Simulation summary

## rhombohedral BrKO3 (R3m, rhombohedral), +2.4% uniaxial strain along [1-100]
r²SCAN+D3(BJ) results
remark: without LO-TO splitting
ω_max(Γ): 802 1/cm

## orthorhombic In2Se4Zn (Aem2, orthorhombic), +2.4% biaxial strain in the (001) plane
DFT-PBEsol results
distance from selenium to the furthest atom in its first coordination sphere: 2.654 Å
lattice strain Δd/d_0 of the (001) planes: -2.522 %

## trigonal C6PbSn5 (P3m1, trigonal)
DFT-PBEsol results
reciprocal of the direction-averaged inverse hole effective mass: 0.139 m0

## GeS (R3m)
DFT-PBE results
single-crystal elastic constant C33: 32.20 GPa
single-crystal elastic constant C44: 34.57 GPa
VRH Poisson's ratio: 0.214
longitudinal wave speed c_L in a polycrystal: 4.160 km s⁻¹
polycrystalline transverse sound velocity: 2.509 km s⁻¹
Debye temperature (elastic): 299.1 K

## CoCu (P-6m2)
PET-OMat-S (machine-learned potential) results
lowest zone-center optical phonon frequency (negative if imaginary): 110.8 1/cm

## antifluorite Li2Te (Fm-3m, cubic)
DFT-r2SCAN results
lowest zone-center optical phonon frequency (negative if imaginary): 251.7 1/cm

## cubic Al2CoRu (Fm-3m, cubic)
DFT-r2SCAN results
lowest zone-center optical phonon frequency (negative if imaginary): 236.2 1/cm

## orthorhombic Cl3Cs2I3Pb2 (Pmmm, orthorhombic)
DFT-PBE results
reciprocal of the direction-averaged inverse hole effective mass: 0.167 m0